Computed values

* AgCuSnSe3 (Cm, monoclinic): GGA-PBEsol shortest distance from Cu to its first shell of neighbours 2.373 Å, longest distance from Cu to its first shell of neighbours 2.421 Å
* In3Cu5O4 (Pm, monoclinic): GGA-PBE shortest distance from Cu to its first shell of neighbours 1.804 Å, longest distance from Cu to its first shell of neighbours 1.879 Å
* Ag3Cu3Sn2 (Pmm2, orthorhombic), +1.5% (001) biaxial strain: GGA-PBEsol (remark: doubtful) shortest distance from Cu to its first shell of neighbours 2.697 Å
* YCuOS (Pmm2, orthorhombic), 15 GPa: GGA-PBEsol (remark: doubtful) shortest distance from Cu to its first shell of neighbours 2.007 Å
* CuInCl4 (P2/m, monoclinic): PBE+D3(BJ) shortest distance from Cu to its first shell of neighbours 2.518 Å, longest distance from Cu to its first shell of neighbours 2.606 Å
* Co4Cu (Cm): GGA-PBEsol shortest distance from Cu to its first shell of neighbours 2.457 Å, longest distance from Cu to its first shell of neighbours 2.488 Å
* Cu3TaTe3Se (R3m, rhombohedral): GGA-PBEsol (remark: doubtful) shortest distance from Cu to its first shell of neighbours 2.424 Å
* Cu2CdSnO4 (C2/m, monoclinic), +2% (001) biaxial strain: GGA-PBEsol (remark: doubtful) shortest distance from Cu to its first shell of neighbours 1.860 Å, longest distance from Cu to its first shell of neighbours 1.873 Å
* NiCu (C2/m, monoclinic): GGA-PBE shortest distance from Cu to its first shell of neighbours 2.489 Å, longest distance from Cu to its first shell of neighbours 2.551 Å
* Pd3AgCu2Sn2 (Pm): GGA-PBE shortest distance from Cu to its first shell of neighbours 2.735 Å, longest distance from Cu to its first shell of neighbours 3.213 Å
* ScCu2InO4 (C2/m, monoclinic): GGA-PBEsol (remark: doubtful) shortest distance from Cu to its first shell of neighbours 1.817 Å, longest distance from Cu to its first shell of neighbours 1.824 Å
* copper thiophosphate (Pm, monoclinic): r²SCAN shortest distance from Cu to its first shell of neighbours 2.222 Å, longest distance from Cu to its first shell of neighbours 2.346 Å
* cuprous aluminum tetrachloride (P2/m, monoclinic): PBE+D3(BJ) shortest distance from Cu to its first shell of neighbours 2.459 Å, longest distance from Cu to its first shell of neighbours 2.623 Å
* CuCrHfSe4 (P2/m, monoclinic): GGA-PBEsol shortest distance from Cu to its first shell of neighbours 2.476 Å, longest distance from Cu to its first shell of neighbours 2.640 Å
* Au7Cu3 (C2): GGA-PBE shortest distance from Cu to its first shell of neighbours 2.689 Å, longest distance from Cu to its first shell of neighbours 3.036 Å
* beta-copper pyrophosphate: GGA-PBEsol (remark: not the ground state) shortest distance from Cu to its first shell of neighbours 1.910 Å, longest distance from Cu to its first shell of neighbours 1.976 Å
* Co2AgCu (P2/m, monoclinic): GGA-PBEsol shortest distance from Cu to its first shell of neighbours 2.547 Å, longest distance from Cu to its first shell of neighbours 2.628 Å
* CuAlI3Br (Cm, monoclinic), 0.5 GPa: PBE+D3(BJ) (remark: doubtful) shortest distance from Cu to its first shell of neighbours 2.663 Å